1. Al₂CuNi (No. 123), (110)-oriented surface, 8.3-Å-thick slab: DFT (PBE) specific surface energy 1.26 J/m²
2. ordered HgS₀.₅Te₀.₅ (No. 160), (11-20)-oriented surface, 8.8-Å-thick slab: DFT (PBEsol) ionization energy 5.16 eV
3. MgZn4CdO6 (P3m1): r2SCAN meta-GGA electron band mass 0.21 m0
4. Hf₃Se₅S (No. 157): r²SCAN+D3(BJ) hole effective mass mh* harmonically averaged over directions 0.348 m0
5. Na3Li3Bi2 (P-6m2), Se substituting for Bi (next to 2 Li and 9 Na), 1 in 6: DFT-LDA (remark: doubtful: it includes the strain energy of another functional's geometry) energy of substitution -1.07 eV
6. SnKAs (No. 186), (10-10)-oriented surface, 3.6-Å-thick slab: rev-vdW-DF2 specific surface energy 0.47 J/m²
7. zinc blende indium arsenide, neutral native indium interstitial (Inᵢ), supercell size: 32 atoms, chemical potential limit: In-rich: DFT (PBE) (remark: doubtful: it includes the strain energy of another functional's geometry) formation enthalpy 3.00 eV
8. ordered In₀.₅Ga₀.₅P (No. 156), (11-20)-oriented surface, 4.0-Å-thick slab: HSE06@PBE electron affinity χ 3.51 eV
9. SnZrSr₂O₆ (No. 225): MACE-MPA-0 (machine-learned potential) bulk elastic modulus 148 GPa
10. AlVO₃ (No. 148), (0001)-oriented surface, 9.1-Å-thick slab: DFT (PBEsol) N(E) within ~0.2 eV of EF 0.752 states/eV per atom, spin polarisation near the Fermi level 99.64 %, largest local spin magnetic moment μ_spin 1.298 μB
11. hexagonal Na3Bi (P63/mmc), (10-10) surface, 4.7 Å film: HSE06 hybrid DFT ionization energy 3.01 eV
12. Heusler MnCo₂Si (No. 225), (110)-oriented surface, 7.8-Å-thick slab: DFT-LDA (remark: doubtful) N(E) within ~0.2 eV of EF 0.723 states/eV per atom, spin polarisation near the Fermi level 24.89 %
13. anatase HfO2 (I41/amd), (100) surface, 4.0 Å film: DFT (PBE) ionization energy 7.08 eV
14. ordered BiSbTe₀.₅Se₂.₅, sheet: DFT (PBEsol) ionization energy 5.61 eV
15. LiSbTe₂ (No. 113), (100)-oriented surface, 11.0-Å-thick slab: rev-vdW-DF2 (remark: doubtful: it includes the strain energy of another functional's geometry) specific surface energy 0.37 J/m²
16. carbon (C) (No. 206), boron substitutional (B_C), substituted fraction x = 1/32: vdW-DF-C09 (remark: doubtful: it includes the strain energy of another functional's geometry) energy of substitution 1.29 eV